First-principles data

With PBEsol+DMFT, we obtain for Al12Pt3Co in P4/mmm, tetragonal a largest long-lived d-shell local moment in the paramagnetic state of 0.186 Bohr magnetons, a largest instantaneous d-shell moment m_inst of 1.378 Bohr magnetons and a quasiparticle mass enhancement of 1.071. With PBEsol+DMFT, we obtain for TiAlN2 in P3m1 a largest long-lived d-shell local moment in the paramagnetic state of 0.218 Bohr magnetons, a largest instantaneous d-shell moment m_inst of 1.405 Bohr magnetons and a quasiparticle mass enhancement of 1.246.